Calculated properties

We ran HSE06 on an In-on-N antisite (In_N) in Mg2InPN4 (Pmn21) (Wyckoff site 4b, x = 0.21, y = 0.82, z = 0.1) (remark: further charges may be stable) and found that its (3+/4+) CTL above the VBM is 1.15 eV, its (3+/4+) CTL below the CBM is 2.06 eV, its (2+/3+) CTL above the VBM is 1.29 eV, its (2+/3+) CTL below the CBM is 1.92 eV, its (+/2+) CTL above the VBM is 2.31 eV and its (+/2+) CTL below the CBM is 0.91 eV.
We ran DD-RSH-CAM on interstitial H (H_i) in Zn3In2Se6 (R3) and found that its (-/+) CTL above the VBM is 1.97 eV and its (-/+) CTL below the CBM is 0.34 eV.
We ran r²SCAN with HSE06 band edges on Pr on the Zn site (Pr_Zn) in ordoñezite (zinc antimonate) (remark: 4f levels left out) and found that its (0/+) CTL above the VBM is 2.74 eV and its (0/+) CTL below the CBM is 0.02 eV.
We ran HSE06 on C on the O site (C_O) in A-lanthanum oxide (remark: the host may rearrange around C_O(+4); the host may rearrange around C_O(+2)) and found that its (2+/4+) CTL above the VBM is 2.89 eV and its (2+/4+) CTL below the CBM is 2.41 eV.
When a native As interstitial (As_i) in InAlAs2 (R3m) is calculated with HSE06, the (0/+) CTL above the VBM is 0.56 eV, the (0/+) CTL below the CBM is 0.82 eV, the (-/0) CTL above the VBM is 0.75 eV and the (-/0) CTL below the CBM is 0.63 eV.
When Nb on Hf's site next to interstitial N in monoclinic HfO2 (P21/c) is calculated with HSE06 (remark: Nb_Hf–N_i(-3) can rearrange into a lower defect; Nb_Hf–N_i can rearrange into a lower defect), the (4-/3-) CTL above the VBM is 5.11 eV and the (4-/3-) CTL below the CBM is 0.58 eV.
We ran HSE06 on Al on the Mg site (Al_Mg) in CaMg3GeN4 (Cm) (Wyckoff position 2a (0.79, 0, 0.15)) and found that its (0/+) CTL above the VBM is 2.30 eV and its (0/+) CTL below the CBM is 0.02 eV.
We ran DD-RSH-CAM on the P vacancy (V_P) in beta-cadmium diphosphide (Wyckoff site 8b, x = 0.02, y = 0.02, z = 0.63) (remark: further charges may be stable) and found that its (0/+) CTL above the VBM is 1.05 eV, its (0/+) CTL below the CBM is 1.15 eV, its (-/0) CTL above the VBM is 1.16 eV and its (-/0) CTL below the CBM is 1.04 eV.
We ran r2SCAN on Ta on the Hf site complexed with Y on the Hf site (Ta_Hf–Y_Hf) in HZO (Pc) (ordered alloy phase) and found that its (0/+) CTL above the VBM is -0.13 eV and its (-/0) CTL above the VBM is 4.11 eV.
When C on the O site complexed with N on the O site (C_O–N_O) in β-gallium oxide is calculated with r2SCAN (remark: C_O–N_O(+4) may not be converged; the host may rearrange around C_O–N_O(+4)), the (3+/4+) CTL above the VBM is -0.40 eV.
When a Sb-on-In antisite (Sb_In) in InAlSb2 (P-4m2) is calculated with r²SCAN+rVV10 with HSE06 band edges (remark: further charges may be stable), the (+/2+) CTL above the VBM is 0.25 eV, the (+/2+) CTL below the CBM is 1.01 eV, the (0/+) CTL above the VBM is 0.65 eV and the (0/+) CTL below the CBM is 0.61 eV.
When Mg on the In site (Mg_In) in orthorhombic silver indium sulfide is calculated with HSE06 (remark: further charges may be stable), the (-/+) CTL above the VBM is 0.21 eV and the (-/+) CTL below the CBM is 1.40 eV.
We ran r²SCAN+rVV10 with HSE06 band edges on a native Bi interstitial (Bi_i) in α-bismuth telluride (remark: further charges may be stable) and found that its (+/3+) CTL above the VBM is 0.74 eV and its (+/3+) CTL below the CBM is 0.12 eV.
When Ca on the Zr site complexed with Ge on the Zr site (Ca_Zr–Ge_Zr) in monoclinic zirconia (P21/c) is calculated with HSE06, the (4-/2-) CTL above the VBM is 4.14 eV and the (4-/2-) CTL below the CBM is 1.06 eV.
We ran HSE06 on F on the S site (F_S) in zirconium oxysulfide (P213) and found that its (0/+) CTL above the VBM is 3.49 eV and its (0/+) CTL below the CBM is 0.05 eV.
We ran PBE0 on Al vacancy in theta-Al2O3 (C2/m) and found that its (-/0) CTL above the VBM is 1.55 eV and its (2-/-) CTL above the VBM is 2.29 eV.